Calculated properties

Formula & Case & Theory & Remark & Result \\
\hline
Cd–Te bond cleavage in Cd(OH)(H₂O)₂-TeH (a cluster model of CdTe) by OH⁻ in aqueous solution & 3 further explicit waters, etchant at 1 mol/L, hydrolysis & B3LYP-D4/C-PCM & this method missed its lab check; the metal has fewer neighbors than in many solids, so may react far more easily than its film; the metal may hold too few waters; ωB97M-V's barriers on metals are below measured ones & Gibbs free energy increase at 25 °C between the two points that define the ωB97M-V barrier 62.7 kJ/mol \\
diffusion of the pair of substitutional Mo and a vacancy on Ti sites along the (011) twin boundary in C54 TiSi2 & with a the shortest axis and c the longest & GGA-PBEsol & not checked against measurements & migration activation energy E_a,m parallel to [011̄] 4.44 eV \\
(0001)-oriented α-Al₂O₃ with its surface hydroxylated to 15.3 bridging OH per nm² & Al atom (in a molecule with no bond to the surface; bonded to 3 C) of intact adsorbed Al2Me6, coverage 0.73 per nm² & r²SCAN on r²SCAN+rVV10 geometries & partly dissociated, with a bond stretched by over 18% & ground-state Bader charge of Al 2.28 e; Bader charge of Al with the core hole (hole charge included) 2.25 e; ΔN_Bader of the adsorbate (core-hole state minus ground state, overestimates charge transfer) 0.07 \\
bare (0001)-oriented ruthenium surface & C atom (bonded to O and 2 C, and to Ru of the surface; one of 2 alike) of intact adsorbed 2,2,6,6-tetramethyl-3,5-heptanedione (enol), coverage 0.63 per nm² & r²SCAN ΔSCF on r²SCAN+rVV10 geometries & its lab check passed, but had no case like this & C 1s core-level binding energy (CLBE, Fermi-level reference, aligned to one measured peak) 284.95 eV \\
monoclinic HfO₂ & beryllium replacing hafnium, charge 0 & r2SCAN meta-GGA & such values missed their lab check, which had only other elements; metastable, as the same atoms form a lower defect; the frozen core may make Hf's shifts 10 to 20% too large & Hf 4f binding energy shift relative to defect-free bulk in the initial-state approximation (single atom 3.1 Å from the defect centre) -0.05 eV; Hf 4f binding energy shift relative to defect-free bulk in the initial-state approximation (single atom 3.2 Å from the defect centre) 0.26 eV; Hf 4f binding energy shift relative to defect-free bulk in the initial-state approximation (single atom 3.5 Å from the defect centre) -0.03 eV; initial-state ΔE_B(Hf 4f), defective minus perfect crystal, for a single atom 3.6 Å from the defect centre (lower signed value of 2 site types there) -0.07 eV; Hf 4f BE shift vs. defect-free bulk in the initial-state approximation (single atom 3.6 Å from the defect centre, higher-valued of 2 environments at this distance) 0.01 eV \\
gas-phase protonolysis TS for WO(CH₃O)Cl₃ + CH₃OH → WO(CH₃O)₂Cl₂ + HCl & singlet path & ωB97X-D3(BJ) & - & H-Cl distance (forming bond) 1.47 Å; Mayer bond order of the forming H-Cl bond 0.62 \\
amorphous indium-gallium oxide (1:2 In:Ga) & O atom (neighbours Ga at 1.88 Å (which has 5 O), Ga at 1.92 Å (5 O), In at 2.06 Å (5 O)), defect-free, quenched sample 8, 1 eV broadening, energy scale calibrated to ZnO's measured peak & r²SCAN with half a core hole & not checked against measurements; a learned potential made the glass & O K-edge XANES peak height (absolute cross section, peak 1 of 4) 1.04 Mb; absolute height of the 2nd of 4 peaks in the oxygen K-edge absorption spectrum 1.06 Mb; O K-edge NEXAFS cross section at the 3rd of 4 maxima 0.98 Mb; absolute height of the 4th of 4 oxygen K-edge XAS peaks 0.51 Mb \\
a free-standing (100) film of 6 cation layers cut from non-polar orthorhombic (Pbcn) Hf0.5Zr0.5O2 & indexed on a 4.9 × 5.7 × 5.2 Å cell, Hf and Zr in alternate planes, with 1 × (O replaced by NH) on each face per 30 Å² cell & one-shot HSE06 on r²SCAN+rVV10 orbitals and geometries & not checked against measurements; it may have no barrier to the lower form; only metastable & specific surface energy (mean of both faces, relative to the crystal and free NH3 and H2O at 0 K) 2.5 J/m²; ΔE vs. bulk m-phase (P21/c) and free NH₃ and H₂O at 0 K 853.1 meV per cation \\
adsorbed Hf(NH)F₂ on Hf/N-terminated HfN(100) & - & rev-vdW-DF2 & - & minimum adsorbate–surface Hf–N distance 2.28 Å; shortest bond between an Hf atom of the adsorbate and an Hf atom of the surface 3.17 Å; minimum adsorbate–surface F–Hf distance 2.17 Å; minimum adsorbate–surface N–Hf distance 2.10 Å; largest Hf-F bond length inside the adsorbate 2.09 Å; r(Hf–N) within the adsorbate 1.99 Å \\
interstitial C near the interface of amorphous Al2O3 on amorphous InGaZn4O7 & 3.5 Å into the amorphous InGaZn4O7 from interface 2, bonded to 3 O at charge +4, bonded to 1 In + 2 O at charge +2, Fermi level at the VBM of amorphous InGaZn4O7, against graphite & HSE06 hybrid DFT & one site in one model; includes a wider rearrangement of the stack; not checked against measurements & E^f (q = +3) -3.41 eV; E^f (q = +2) -2.74 eV \\
a single Pt adatom at an A step (with a square microfacet) of Ti(0001) & - & transition-state theory on PBEsol & the same calculation in r2SCAN+rVV10 missed its lab check on barriers; the program warned about an electronic state & hopping rate per path for step descent at 25 °C 4.8e-13 s⁻¹; hopping rate per path for step descent at 100 °C 4.1e-08 s⁻¹; hopping rate per path for step descent at 250 °C 0.018 s⁻¹; hopping rate per path for step descent at 400 °C 23 s⁻¹ \\
the aqueous cleavage of the Ta-N bond of TaO(OH)2-NHTaO(OH)2 (a cluster model of the oxidised surface of a nitride of Ta) by HF2⁻ & 3 further explicit waters, etchant at 1 mol/L, a path on which the metal first binds the new group & B3LYP-D4/C-PCM & this method missed its lab check; the metal has fewer neighbors than in many solids, so may react far more easily than its film; the metal may hold too few waters; ωB97M-V's barriers on metals are below measured ones; forms with a further bridge, which can be much lower, were left out & Gibbs free energy increase at 25 °C between the two points that define the ωB97M-V barrier 41.3 kJ/mol \\